Q: What does HSE06 hybrid DFT give for rhombohedral ScInS2 (R-3m)?
A: The volume is 23 Å³/atom.

Q: What does r2SCAN meta-GGA give for tetragonal FrRbK2OI2 (I4mm) (remark: without LO-TO splitting)?
A: The highest zone-center phonon is 269 cm-1.

Task: estimate the r2SCAN meta-GGA result for triclinic GaPSSe3 (P1).
Answer: density 3.972 g/cm³, mean distance to the nearest neighbour 2.177 Å, lattice constant a 5.759 Å, lattice constant b 5.852 Å, lattice constant c 6.108 Å and mean distance from the Ga site to its 4 nearest neighbours 2.398 Å

Q: What does PET-OMat-S (machine-learned potential) give for tetragonal TiCo3Zn2 (P4/mmm) (remark: without LO-TO splitting)?
A: The highest zone-center phonon is 292 cm-1.

Q: What does r2SCAN meta-GGA give for orthorhombic tantala (Cmmm) (remark: without LO-TO splitting)?
A: The highest zone-center phonon is 859 cm-1.

Q: What does r2SCAN meta-GGA give for La2Ta3NbIr4 (C222)?
A: The density of states within about 0.4 eV of the Fermi level is 0.586 states/eV per atom, the highest zone-centre vibration of the computed cell is 243.6 cm⁻¹ and the energy of mixing from LaTa2Ir2 and LaNb2Ir2 in the I4/mmm structure is 0.611 meV/atom.

Task: estimate the HSE06+D3 result for tetragonal silicon tetrabromide (I-42m).
Answer: lattice constant c 10.70 Å, density 3.041 g/cm³ and mean distance to the nearest neighbour 2.190 Å
Measurements on SiBr4 (phase not stated) find a density of 3.292 g/cm³ (194 K, solid).

Q: What does HSE06 hybrid DFT give for trigonal Cs3F2Cl (P-3m1)?
A: The volume is 32 Å³/atom.